| crystal | symmetry | case | method | remark | result |
|---|---|---|---|---|---|
| orthorhombic Al3Ni | Pnma | Ni on Al's site paired with one Al vacancy | r²SCAN | not checked against measurements; its lowest form is Ni vacancy plus 2 × Ni on Al's site; a lower path may exist | pressure derivative of the migration enthalpy, ∂Hm/∂p, for hops along c 10.3 Å³; Vineyard attempt frequency along c 0.22 THz; magnitude of the imaginary frequency at the saddle point along c 2.7 THz |
| Al3Y | P63/mmc | Y on Al's site paired with one Al vacancy | r²SCAN | not checked against measurements | migration volume in the basal plane 8.1 Å³; Vineyard prefactor of the jump rate, basal-plane hop 18 THz; modulus of the saddle-point imaginary phonon frequency for migration perpendicular to the c axis 4.3 THz |